* Ba2TaN3(010) surface [C2/c]: r²SCAN+rVV10 valence band maximum below the vacuum level 2.26 eV
* beta-silver aluminium oxide: r²SCAN+rVV10 net spin moment 0.00 μ_B/atom
* Yb4Ni2C5 [Pmm2], (111) surface: r²SCAN surface energy per unit area 1.24 J/m²
* NdBO3 [P-1]: r²SCAN (remark: 4f moments left out) net spin moment 0.00 μ_B/atom
* La2Ni3Ge [P-6m2]: r²SCAN V/N 20.1 Å³ per atom
* Tb3ThN4 [Cmmm], neutral vacancy on the nitrogen sublattice, N-rich limit: r²SCAN E_f 4.20 eV
* Dy2Er3S7 [C2/m]: r²SCAN mass density 6.53 g/cm^3, formation energy ΔEcp relative to the most competing phases -7 meV per atom, Fermi-level density of states 0.11 per eV per atom
* FeAl5(001) surface [I4/mcm]: r²SCAN surface energy per unit area 1.54 J/m²
* cubic perovskite BaNbO3: HSE06 net spin moment 0.07 μ_B/atom
* NdMn6Ge6 [Amm2]: r²SCAN mass density 7.18 g/cm^3, formation energy ΔEcp relative to the most competing phases 78 meV per atom, Fermi-level density of states 0.42 per eV per atom
* ScCrC2 [P6_3/mmc]: r²SCAN surface energy for the energetically favored orientation and termination 1.90 J/m², WF of the most easily formed facet in its most stable termination 3.85 eV
* zinc-blende strontium monoxide: r²SCAN+U mass density 3.95 g/cm^3 [measured: SrO (rock salt, Fm-3m): density = 5.009 g/cm³ (298 K, X-ray density)]
* alpha-bismuth orthotantalate(010) surface: r²SCAN surface energy per unit area 0.73 J/m²
* ordered Mg0.9375Cd0.0625SnO3 [R3]: r²SCANh formation energy per atom -2.26 eV per atom
* Pd6BiSb [Pmma], (101) surface: r²SCAN surface energy per unit area 1.10 J/m²
* Sr5Au2O8 [I4/mmm], temperature: 300, carriers: electrons, doping: 19: AMSET in r²SCAN with spin-orbit coupling AMSET-calculated electron mobility μe at room temperature 20 cm²/(V s), n-type Seebeck coefficient S (10¹⁹ cm⁻³, 300 K, AMSET) -227 μV K⁻¹, maximum n-type power factor at room temperature (AMSET) 5.1 μW/(cm K²)
* Pt7Al [Fm-3m]: r²SCAN G-modulus 67 GPa, Young's modulus (Y) 185 GPa
* MgZr5N6(131) surface [C2/m]: r²SCAN WF 2.09 eV
* LaBiO3 [R3c], substitutional cobalt impurity at the bismuth site: r²SCAN, against HSE06's band edges donor ionization energy ΔED from the conduction band edge 3.40 eV, defect acceptor level above the valence band edge 1.96 eV, distance of the deepest charge transition level from the closer band edge 1.96 eV
* Sr3Hf2O7(010) surface [Ccce], slab: large: the study of adsorption in HSE06 (starting from r²SCAN's structures) HSE06 adsorption energy of F 0.889 eV
* Ti2CO [I41/amd], neutral O vacancy, O-rich: r²SCAN E_f 5.12 eV
* NaBiSe2 [R-3m]: r²SCAN minimum site-exchange energy of two unlike atoms 0.66 eV
* TaVO5 [Pnma]: r²SCAN+U net spin moment 0.00 μ_B/atom
* ordered BeSn0.5Si0.5P2 [I-4], interstitial silver atom: a hydrogen-like model (on r²SCAN's band mass) (remark: a hydrogen-like estimate) donor ionization energy ΔED from the conduction band edge 0.04 eV, distance of the deepest charge transition level from the closer band edge 0.04 eV